Simulation summary

GeSi3 in P-4m2, Sb substituting for Ge, 1 in 8 | DFT-PBEsol | substitution energy E_sub: 0.9 eV